Simulation summary

When orthorhombic thulium cobaltite (Pnma) is calculated with r2SCAN+U, the rms displacement of Tm along the a axis at 298 K is 0.055 Å, the rms displacement of Tm along the b axis at 298 K is 0.060 Å, the square root of the c-axis mean-square displacement (MSD) of Tm at 298 K is 0.061 Å, the rms displacement of Co along the a axis at 298 K is 0.049 Å, the rms displacement of Co along the b axis at 298 K is 0.048 Å and the square root of the c-axis mean-square displacement (MSD) of Co at 298 K is 0.050 Å.
When Cu2AlCrO4 (P-3m1) is calculated with r2SCAN+U, the square root of the c-axis mean-square displacement (MSD) of Cu at 298 K is 0.056 Å, the rms displacement of Cu perpendicular to c at 298 K is 0.106 Å, the square root of the c-axis mean-square displacement (MSD) of Al at 298 K is 0.065 Å, the rms displacement of Al perpendicular to c at 298 K is 0.058 Å, the square root of the c-axis mean-square displacement (MSD) of Cr at 298 K is 0.059 Å and the rms displacement of Cr perpendicular to c at 298 K is 0.057 Å.
We ran r2SCAN meta-GGA on rhombohedral Sr₃EuRhO₆ (R-3c) and found that its square root of the c-axis mean-square displacement (MSD) of O at 298 K is 0.076 Å and its rms displacement of O perpendicular to c at 298 K is 0.086 Å.
We ran r2SCAN meta-GGA on monoclinic Cu₂AlSe₂S (Cc) and found that its rms displacement of Cu along the a axis at 298 K is 0.120 Å, its rms displacement of Cu along the b axis at 298 K is 0.117 Å, its square root of the c-axis mean-square displacement (MSD) of Cu at 298 K is 0.117 Å, its rms displacement of Al along the a axis at 298 K is 0.099 Å, its rms displacement of Al along the b axis at 298 K is 0.100 Å and its square root of the c-axis mean-square displacement (MSD) of Al at 298 K is 0.098 Å.